First-principles data

An O atom (bonded to 2 In, 1 Ga and 1 Zn at 1.89 to 2.28 Å) in amorphous InGaZnO4 (cooled at 270 K/ps) (defect-free, quenched sample 5) was studied in r2SCAN with semicore states (remark: such values missed their lab check; a learned potential made the glass), where its ¹⁷O quadrupole coupling C_Q (eQV_zz/h) equals -1.47 MHz.

Within r2SCAN with semicore states, an O atom (bonded to 1 Ga and 2 Zn at 1.82 to 2.04 Å) in a-In–Ga–Zn–O with cation ratio In:Ga:Zn = 1:2:1 (pristine, quenched model 3) (remark: such values missed their lab check; a learned potential made the glass; the sign means little, as η is near 1) is found to have a ¹⁷O quadrupole coupling C_Q (eQV_zz/h) of 4.39 MHz.

Within DFT-r2SCAN, an O atom (neighbours Ga at 1.86 Å (which has 4 O), Ga at 1.96 Å (4 O), In at 2.27 Å (5 O), In at 2.57 Å (6 O); 2.08 Å from the defect) at an O vacancy (charge 0; the missing O was bonded to 1 In, 2 Ga and 1 Zn; nearest metals In at 1.7 Å, Ga at 2.0 Å, Zn at 2.1 Å, Ga at 2.2 Å and In at 3.7 Å) in amorphous In-Ga-Zn oxide (In:Ga:Zn = 3:1:2) (remark: such values missed their lab check; a learned potential made the glass; it may ionize in a larger cell) is found to have a ¹⁷O quadrupole coupling C_Q (eQV_zz/h) of 5.09 MHz and a ηQ of 0.15.

An O atom (bonded to 2 In and 1 Ga; 2.61 Å from the defect) at an O vacancy (charge +2; the missing O was bonded to 2 In and 2 Zn; nearest metals Zn at 1.8 Å, Zn at 2.1 Å, In at 2.3 Å, In at 2.7 Å and Ga at 3.3 Å) in a-In–Ga–Zn–O with cation ratio In:Ga:Zn = 2:1:1 was studied in LAK on r2SCAN geometries (remark: such values missed their lab check; a learned potential made the glass; includes a lasting rearrangement of the glass), where its ¹⁷O quadrupole coupling C_Q (eQV_zz/h) equals 5.50 MHz.

An O atom (bonded to 2 In and 1 Ga; 2.85 Å from the defect) at an O vacancy holding one H (charge +1; as H on metal; the missing O was bonded to 3 In and 1 Zn; nearest metals In at 2.1 Å, In at 2.3 Å, Zn at 2.4 Å, In at 2.7 Å and Zn at 3.1 Å) in a-In–Ga–Zn–O with cation ratio In:Ga:Zn = 4:2:3 was studied in DFT-r2SCAN (remark: such values missed their lab check; a learned potential made the glass), where its ¹⁷O quadrupole coupling C_Q (eQV_zz/h) equals 4.20 MHz and its ηQ equals 0.45.

An O atom (bonded to 3 Ga; 3.95 Å from the defect) (the higher in coupling of 2 such) at an O vacancy holding one H (charge +1; as H on metal; the missing O was bonded to 4 Ga; nearest metals Ga at 1.8 Å, Ga at 2.1 Å, Ga at 2.2 Å, Ga at 2.3 Å and Ga at 3.4 Å) in glassy Ga2O3 was studied in DFT-r2SCAN (remark: such values missed their lab check; a learned potential made the glass), where its ¹⁷O quadrupole coupling C_Q (eQV_zz/h) equals 6.06 MHz and its ηQ equals 0.21.

An O atom (bonded to 2 Ga at 1.77 to 1.79 Å) in amorphous ternary oxide containing gallium and zinc in a mole ratio of 5 to 1 (pristine, quenched model 1) was studied in DFT-r2SCAN (remark: such values missed their lab check; a learned potential made the glass), where its ¹⁷O quadrupole coupling C_Q (eQV_zz/h) equals 5.57 MHz and its ηQ equals 0.55.

Within LAK on r2SCAN geometries, an O atom (bonded to 3 In and 1 Zn; 3.80 Å from the defect) at interstitial H (charge +1; as a hydroxyl; nearest metals In at 2.6 Å, In at 2.7 Å, In at 2.9 Å, In at 3.0 Å and In at 3.2 Å) in amorphous ternary oxide containing indium and zinc in a mole ratio of 5 to 1 (remark: such values missed their lab check; a learned potential made the glass) is found to have a ¹⁷O quadrupole coupling C_Q (eQV_zz/h) of -1.90 MHz.

An O atom (bonded to 3 In at 2.05 to 2.18 Å) in a-In–Ga–Zn–O with cation ratio In:Ga:Zn = 10:1:1 (pristine, quenched model 2) was studied in DFT-r2SCAN (remark: such values missed their lab check; a learned potential made the glass), where its ¹⁷O quadrupole coupling C_Q (eQV_zz/h) equals 3.75 MHz and its ηQ equals 0.33.

Within LAK on r2SCAN geometries, an O atom (bonded to 4 Zn; 2.77 Å from the defect) at an O vacancy holding two H (charge 0; as two H on metals; the missing O was bonded to 2 Ga and 1 Zn; nearest metals Ga at 1.8 Å, Zn at 2.0 Å, Zn at 2.5 Å, Zn at 2.6 Å and Zn at 3.5 Å) in amorphous ternary oxide containing gallium and zinc in a mole ratio of 1 to 2 (remark: such values missed their lab check; a learned potential made the glass; includes a lasting rearrangement of the glass) is found to have a ¹⁷O quadrupole coupling C_Q (eQV_zz/h) of 2.46 MHz.

Within HSE06 on r2SCAN geometries, an O atom (bonded to 3 In and 1 Ga; 2.66 Å from the defect) at an O vacancy (charge 0; the missing O was bonded to 2 In and 2 Ga; nearest metals In at 2.1 Å, In at 2.1 Å, Ga at 2.1 Å, Ga at 2.4 Å and In at 3.5 Å) in a-In–Ga–Zn–O with cation ratio In:Ga:Zn = 3:2:1 (remark: such values missed their lab check; a learned potential made the glass; the sign means little, as η is near 1) is found to have a ¹⁷O quadrupole coupling C_Q (eQV_zz/h) of -2.33 MHz.

An O atom (bonded to 4 In; 2.51 Å from the defect) at an O vacancy holding one H (charge -1; as H on metal; the missing O was bonded to 4 In; nearest metals In at 2.1 Å, In at 2.3 Å, In at 2.3 Å, In at 2.6 Å and Ga at 3.1 Å) in amorphous ternary oxide containing indium and gallium in a mole ratio of 1 to 1 was studied in DFT-r2SCAN (remark: such values missed their lab check; a learned potential made the glass; it may ionize in a larger cell; metals trap two of the electrons, and in HSE06 such forms are almost never as stable as charge +1), where its ¹⁷O quadrupole coupling C_Q (eQV_zz/h) equals -3.09 MHz and its ηQ equals 0.54.